formula	system	theory	remark	solute-to-nearest-Al distance for the Ag solute [Å]	solute-to-nearest-Ru distance for the Ag solute [Å]	Ag solute charge from Bader analysis [e]	Voronoi volume of the Ag solute [Å³]
Ag substituting for Ru at the Σ3 (112)[1-10] symmetric tilt grain boundary in CsCl-type RuAl	most stable site, one solute atom per 0.87 nm²	DFT (r2SCAN)	the host has moments that may be an artifact	2.65	2.96	-0.98	14.9